C10H8Cl2HgN2S2 [C2/c]
functional: HSE
calculated least direct gap: 4.43 eV
calculated band gap with spin-orbit coupling: 4.40 eV
calculated least direct gap with spin-orbit coupling: 4.43 eV

KLi2(OH)3 [P21/m]
functional: r2SCAN+rVV10
hole mass (at 21° from the normal to the bc plane): 3.9 m_e
hole mass (at 21° from c): 7.6 m_e
hole mass (along b): 8.6 m_e

SrCo4Ge6 [I-42m]
functional: r²SCAN
states at the Fermi level: 0.37 per eV per atom

MgAg3 [I4/mmm]
functional: r²SCAN
states at the Fermi level: 0.27 per eV per atom

MgNiO2 [P4/mmm]
functional: r2SCAN+U
formation energy: -2.16 eV per atom

Ag2SeBr5 [Cmcm]
functional: r2SCAN+rVV10
volume: 28.2 Å³ per atom

C11H11IN4O [P-1]
functional: r2SCAN+rVV10 shifted to the HSE06 gap
refractive index at long wavelengths: 1.87
electronic permittivity: 3.51
refractive index at 589 nm: 1.96
birefringence at long wavelengths: 0.454
birefringence at 589 nm: 0.555
onset of direct absorption at 1 per μm: 2.73 eV

CaScSi3O8(OH) [P-1]
functional: r²SCAN
nearest neighbours (H–O): 1.00 Å
nearest neighbours (Si–O): 1.61 Å
nearest neighbours (Sc–O): 2.04 Å
nearest neighbours (Ca–O): 2.31 Å

Rb2Na4P6O18·6H2O [P-1]
functional: r²SCAN
elastic constant (C44): 17.8 GPa
elastic constant (C55): 15.0 GPa
elastic constant (C66): 16.6 GPa
elastic constant (C14): -6.0 GPa
elastic constant (C15): -1.7 GPa
elastic constant (C16): 6.9 GPa

C12H19BiCl2N2 [P-1]
functional: r2SCAN+rVV10
energy above hull: 164 meV/atom
cohesive energy: 4.38 eV/atom
density: 2.09 g/cm³
formation energy with spin-orbit coupling: -0.161 eV/atom

Ti3VC2 [Imma]
functional: r²SCAN
resistivity times mean free path along worst axis: 18.8 ×10⁻¹⁶ Ω m²

Sr2Zn3(PO4)2(TeO3)2 [P21/c]
functional: r²SCAN
electrons per atom (filled shells, Te 5p): 1.9
band centre from the valence band top (filled shells, Te 5p): -3.94 eV
electrons per atom (filled shells, O 2p): 5.1
band centre from the valence band top (filled shells, O 2p): -2.65 eV

Rb3BaBi(P2O7)2 [P21]
functional: r2SCAN shifted to the HSE06 gap + SOC
onset of direct absorption at 1 per μm: 5.19 eV
calculated onset above band gap: 0.03 eV
onset of direct absorption at 10 per μm: 5.24 eV
direct absorption at 589 nm: 0.00 per μm
efficiency of an ideal solar cell 0.5 μm thick by direct absorption: 0.0 %

NiAl6 [Cmcm]
functional: r²SCAN
permittivity at 633 nm (ε1): -32
permittivity at 633 nm (ε2): 27

NaTlAgCl3 [P21/m]
functional: r2SCAN+rVV10 shifted to the HSE06 gap
refractive index at 589 nm (at 44° from a): 1.95
refractive index at 589 nm (along b): 1.97
refractive index at 589 nm (at 31° from c): 2.00

Sr6PdAg [P-31c]
functional: r²SCAN
quadrupole coupling size (Pd): 11.6 MHz
highest NQR line (Pd): 3.48 MHz
field gradient Vzz (Ag): 0.70 ×10²¹ V/m²
field gradient's asymmetry (Ag): 0.00

Mg3Rh2Au [P4/mmm]
functional: r²SCAN
elastic constant (C11): 167 GPa
elastic constant (C12): 96.3 GPa
elastic constant (C13): 82.5 GPa
elastic constant (C33): 190 GPa
elastic constant (C44): 67.0 GPa
elastic constant (C66): 79.7 GPa

MgZnSnF6 [P312]
functional: r²SCAN
distance to the next valence band: 2.11 eV

K2MnCr2S6 [C2/m]
functional: r2SCAN shifted to the HSE06 gap
calculated onset above band gap: 0.16 eV
onset of direct absorption at 10 per μm: 1.54 eV
direct absorption at 589 nm: 13 per μm
efficiency of an ideal solar cell 0.5 μm thick by direct absorption: 28.3 %

Ac2SI2 [R-3m]
functional: r2SCAN+rVV10
permittivity at 633 nm (ε1): 4.4
permittivity at 633 nm (ε2): 3.0

SrNbF6 [C2]
functional: r2SCAN shifted to the HSE06 gap
calculated onset above band gap: 0.02 eV
onset of direct absorption at 10 per μm: 8.24 eV
direct absorption at 589 nm: 0.00 per μm
efficiency of an ideal solar cell 0.5 μm thick by direct absorption: 2.6 %

FePdPt14 [Amm2]
functional: r²SCAN
nearest neighbours (Fe–Pt): 2.73 Å
nearest neighbours (Pt–Pt): 2.74 Å
nearest neighbours (Pd–Pt): 2.75 Å

SrAl [P63/mmc]
functional: r2SCAN+rVV10
states at the Fermi level: 0.40 per eV per atom

Sr2IrIn [Amm2], 193Ir Mössbauer spectrum
functional: r²SCAN
isomer shift against Ir metal (Ir): 0.94 mm/s

CsTcHBr6 [P-1]
functional: r2SCAN+rVV10
calculated least direct gap: 1.64 eV

UVO5 [Pbcm]
functional: r2SCAN+U
hole mass (along a): 46 m_e

VRh4Pt [Cmmm]
functional: r²SCAN
resistivity times mean free path along worst axis: 13.1 ×10⁻¹⁶ Ω m²

KTl2YBr6 [R3]
functional: r2SCAN+rVV10
electrons per atom (filled shells, Br 4p): 5.5
band centre from the valence band top (filled shells, Br 4p): -1.35 eV

C6H4O2NI [P21]
functional: HSE
calculated band gap: 3.13 eV

Ti2NbNi2 [P4/mbm]
functional: r²SCAN
interband ε2 (3 eV): 19
interband ε2 (5 eV): 10

Hf2Nb2C3 [C2/m]
functional: r²SCAN
unscreened plasma energy of free electrons: 3.79 eV
least unscreened plasma energy over polarisations: 3.14 eV
lowest plasmon: 21.86 eV
sunlight absorbed by an opaque piece: 49 %
daylight through a 10 nm film: 31 %
width of hyperbolic range: 0.00 eV

Li5TlO4 [P42/nmc]
functional: r²SCAN
energy above hull: 0.0 meV/atom
cohesive energy: 3.85 eV/atom
density: 4.91 g/cm³
formation energy with spin-orbit coupling: -1.716 eV/atom